{"compound": "Ti4N3", "space_group": "C2/m", "method": "r²SCAN", "Drude plasma frequency [eV]": 3.62, "root-mean-square Fermi velocity [×10⁵ m/s]": 3.81, "ρ·λ [×10⁻¹⁶ Ω m²]": 14.9, "minimum plasma frequency [eV]": 3.24, "Drude plasma energy (maximum over directions) [eV]": 4.05, "ρ × λ (best axis) [×10⁻¹⁶ Ω m²]": 12.2}
{"compound": "Ga₂RuLa₂", "space_group": "C2/m", "method": "r²SCAN", "stiffness coefficient c46 [GPa]": 10.3}
{"compound": "CoU₆", "space_group": "I4/mcm", "method": "r²SCAN", "number of 6d electrons per uranium atom in filled states": 2.6, "normalized first moment of the occupied U 6d projected density of states about E_F [eV]": -2.29, "number of 5f electrons per uranium atom in filled states": 3.0, "normalized first moment of the occupied U 5f projected density of states about E_F [eV]": -1.03, "number of 3d electrons per cobalt atom in filled states": 7.7, "normalized first moment of the occupied Co 3d projected density of states about E_F [eV]": -2.28}
{"compound": "LaFe2Ga2B", "space_group": "P4/mmm", "method": "r²SCAN", "remark": "metallic, and in good metals electrons carry most of the heat", "Pugh ratio (K/G)": 1.42, "longitudinal wave velocity [km/s]": 5.39, "transverse speed of sound [km/s]": 3.25, "Debye velocity [km/s]": 3.59, "Θ_D [K]": 427, "minimum phonon thermal conductivity [W/(m K)]": 1.1}
{"compound": "SnBiAg₂Te₄", "space_group": "P2/m", "method": "r2SCAN+rVV10", "rigidity modulus [GPa]": 23.8, "Young's modulus [GPa]": 62.8, "Poisson's ratio ν": 0.32, "mass density [g/cc]": 7.78, "hydrostatic bulk modulus [GPa]": 57.7, "universal elastic anisotropy index": 0.68}
{"compound": "Cm(NO₃)(SO₄)·3H₂O", "space_group": "P2₁/m", "method": "r2SCAN+rVV10", "E above hull [meV atom⁻¹]": 0.0, "cohesive energy [eV per atom]": 4.32, "mass density [g/cc]": 4.08, "net magnetisation [μB per formula unit]": 0.00, "formation energy with SOC [eV per atom]": -1.441}
{"compound": "Zn₂(HPO₃)₂·5H₂O", "space_group": "P1̄", "method": "r²SCAN", "stiffness coefficient c24 [GPa]": 0.4, "stiffness coefficient c25 [GPa]": -4.3, "stiffness coefficient c26 [GPa]": 1.3, "stiffness coefficient c34 [GPa]": 3.2, "stiffness coefficient c35 [GPa]": 1.4, "stiffness coefficient c36 [GPa]": 4.9}
{"compound": "Yb₃SbBr₃", "space_group": "Pm3̄m", "method": "HSE06", "theoretical minimum vertical gap between the valence and conduction bands [eV]": 1.39, "theoretical E_gap with SO coupling [eV]": 1.12, "theoretical lowest direct bandgap including spin-orbit interaction [eV]": 1.12}
{"compound": "Sr2CuAu4Ga3", "space_group": "P-4m2", "method": "r²SCAN", "formation energy from the elements [eV per atom]": -0.57}
{"compound": "VTaSi", "space_group": "Pnma", "method": "r²SCAN", "cell volume per atom [A^3/atom]": 14.5}
{"compound": "CdMgS₂", "space_group": "P4̄m2", "method": "r2SCAN shifted to the HSE06 gap", "refractive index n (λ → ∞)": 2.12, "high-frequency dielectric constant": 4.49, "n(589 nm)": 2.21, "double refraction at long wavelengths": 0.007, "optical birefringence at 589 nm": 0.005, "constringence": 16}
{"compound": "Rh₅Hf₆Mg", "space_group": "Immm", "method": "r²SCAN", "interband ε_2 at 3 eV": 11, "interband ε_2 at 5 eV": 12}